Calculated properties

gaseous NiCp2, name: bis(cyclopentadienyl)nickel
functional: r2SCAN-D4//ωB97X-D3(BJ)
vertical ionisation energy (VIE): 6.45 eV

single Sb-for-Si substitution in the terminating Co/Si plane of CoSi(100)
functional: r2SCAN+rVV10 on rescaled rev-vdW-DF2 geometries
remark: the same calculation in rev-vdW-DF2 missed its lab check on pure metals; the slab may have a lower magnetic state
segregation energy ΔE_seg referenced to a like site 4.4 Å beneath the surface (negative values favour this site): -2.99 eV

Ca-Hf codoped zincblende AlN with 25% and 25% of the cations replaced, respectively, stress-free, Al24Ca12Hf12N48 SQS supercell, one configuration
functional: r2SCAN+rVV10
remark: not checked against measurements
relative energy with respect to the wurtzite phase: 143.3 meV per formula unit

clean Ru(0001) compared with amorphous Ta2O5 with an OH density of 4.7 nm⁻², initial uptake of tricarbonyl(trimethylenemethane)ruthenium after the inhibitor 3-hexyne (100 Pa; a full layer wherever it stays), precursor pressure at the surface 10 Pa
functional: transition-state theory on r2SCAN+rVV10 (no better than guessing on published processes)
remark: this method missed its lab check on sticking probabilities; first steps on ideal surfaces, not a film's selectivity; one patch of a glass that a learned potential made; the limits are for a further step that takes 1 s or no time; the slab has a lower form; this approach missed its lab check on selectivity; uptake on Ru(0001) is rough; uptake on Ta2O5 may be too low
lower bound on log10(r_uptake on Ru(0001) / r_uptake on Ta2O5) at 150 °C: -14.5
lower bound on log10(r_uptake on Ru(0001) / r_uptake on Ta2O5) at 250 °C: -11.8
lower bound on log10(r_uptake on Ru(0001) / r_uptake on Ta2O5) at 350 °C: -10.0
upper limit of log10 of the uptake rate on Ru(0001) over that on Ta2O5 at 150 °C: -13.3
upper limit of log10 of the uptake rate on Ru(0001) over that on Ta2O5 at 250 °C: -8.3
upper limit of log10 of the uptake rate on Ru(0001) over that on Ta2O5 at 350 °C: -5.6